Simulation summary

Calculations on a free-standing Hf₀.₅Zr₀.₅O₂ slab (parent phase: antipolar orthorhombic Pbca, orientation: (010), cation layers: 6) (indexed with a = 10.0 Å, b = 5.2 Å, c = 5.1 Å, alternating Hf/Zr layers, coverage of 5 H₂O per 51 Å² surface cell on each side) with PBEsol on r2SCAN+rVV10 geometries (remark: not checked against measurements; some molecules are loosely bound and turn easily; sensitive to the arrangement of H) yield a magnitude of the difference between its faces' vacuum levels of 0.18 eV.
With transition-state theory on r2SCAN+rVV10 (no better than guessing on published processes), we obtain for the initial uptake of tricarbonyl(cycloheptatriene)molybdenum after the inhibitor 3-hexyne (100 Pa; a full layer wherever it stays) on clean (110) surface of molybdenum in comparison with amorphous SiO₂ bearing 4.1 OH per square nanometer (precursor pressure of 10 Pa) (remark: this method missed its lab check on sticking probabilities; first steps on ideal surfaces, not a film's selectivity; one patch of a glass that a learned potential made; the limits are for a further step that takes 1 s or no time; the slab has a lower form; this approach missed its lab check on selectivity; uptake on Mo(110) is rough; uptake on SiO2 may be too low) a lower limit of log10 of the uptake rate on Mo(110) over that on SiO2 (250 °C) of -16.3, a lower limit of log10 of the uptake rate on Mo(110) over that on SiO2 (350 °C) of -14.1, a upper limit of log10 of the uptake rate on Mo(110) over that on SiO2 (250 °C) of -13.6 and a upper limit of log10 of the uptake rate on Mo(110) over that on SiO2 (350 °C) of -9.8.